First-principles data

[DFT (r2SCAN)] La2Sn5 (No. 10): lattice constant a = 4.634 Å, lattice constant b = 4.718 Å, lattice constant c = 18.42 Å
[DFT-PBEsol] NaCl-type ScS, zinc dopant on a scandium site (ZnSc), 1 out of 16: lattice constant a = 5.149 Å, mean distance from the doped site to its 6 nearest neighbours = 2.515 Å, change in volume per atom = 0.125 %
[DFT (r2SCAN)] Ba4Ge2O (No. 11), arsenic dopant on a germanium site (AsGe) (site 2 of 2), x_As = 25%: lattice constant a = 7.918 Å, lattice constant b = 7.492 Å, lattice constant c = 8.463 Å, mean distance from the doped site to its nearest neighbour = 2.742 Å, change in volume per atom = 0.031 %
[DFT (r2SCAN)] ordered GaAs0.75Sb0.25 (No. 20): lattice constant a = 11.57 Å, lattice constant b = 11.58 Å, lattice constant c = 5.778 Å
[DFT (r2SCAN)] MgZn2S3 (No. 157), bromine dopant on a sulfur site (BrS) (next to 4 Zn), 1 out of 18: lattice constant a = 6.779 Å, lattice constant c = 6.345 Å, mean distance from the doped site to its 4 nearest neighbours = 2.675 Å, change in volume per atom = 2.385 %
[r²SCAN+D3(BJ)] 4Ha-NbSe2, tellurium dopant on a selenium site (TeSe) (site 1 of 4), x_Te = 4.17%: lattice constant a = 3.468 Å, lattice constant c = 25.34 Å, mean distance from the doped site to its 3 nearest neighbours = 2.789 Å, change in volume per atom = 0.964 %
[DFT (r2SCAN)] SnGe5C2 (Cm), P substituting for C (next to 4 Ge), 1 in 8: lattice constant a = 12.11 Å, lattice constant b = 3.801 Å, lattice constant c = 6.526 Å, mean distance from the doped site to its 4 nearest neighbours = 2.412 Å, change in volume per atom = 3.360 %
[DFT-PBEsol] Hf2ZrVN4 (No. 160), tantalum dopant on a hafnium site (Ta_Hf) (site 2 of 2), 1 out of 8 (remark: doubtful: the cells may differ in a second way, such as a distortion that only some of them made, so their differences needn't come from the stated change): lattice constant a = 3.138 Å, lattice constant c = 30.28 Å, mean distance from the doped site to its 6 nearest neighbours = 2.230 Å, change in volume per atom = -0.179 %
[DFT (r2SCAN)] Sr2Zn2Sb2O (No. 194), aluminum dopant on a zinc site (AlZn), 1 out of 12: lattice constant a = 4.479 Å, lattice constant c = 19.49 Å, mean distance from the doped site to its nearest neighbour = 1.756 Å, change in volume per atom = 0.008 %
[DFT (r2SCAN)] YSc2Ga3N6 (No. 12): lattice constant a = 5.464 Å, lattice constant b = 9.589 Å, lattice constant c = 5.300 Å
[DFT (r2SCAN)] Sc3RuPt2 (No. 123): lattice constant a = 3.307 Å, lattice constant c = 9.391 Å
[hybrid DFT (HSE06)] ZrO2 (Pca21), Ti substituting for Zr, 1 in 16: lattice constant a = 5.281 Å, lattice constant b = 5.040 Å, lattice constant c = 5.072 Å, mean distance from the doped site to its 7 nearest neighbours = 2.114 Å, change in volume per atom = -0.339 %
[hybrid DFT (HSE06)] RbHSeO4 (No. 1): lattice constant a = 4.660 Å, lattice constant b = 7.738 Å, lattice constant c = 10.78 Å
[DFT (r2SCAN)] YSc2Al (P4mm): lattice constant a = 3.376 Å, lattice constant c = 8.551 Å
[DFT (r2SCAN)] Au2In3 (No. 164), silver dopant on a gold site (AgAu), x_Ag = 8.33%: lattice constant a = 4.570 Å, lattice constant c = 6.405 Å, mean distance from the doped site to its 11 nearest neighbours = 3.056 Å, change in volume per atom = -0.350 %
[DFT (r2SCAN)] YScPt4Al2 (No. 187): lattice constant a = 4.274 Å, lattice constant c = 9.006 Å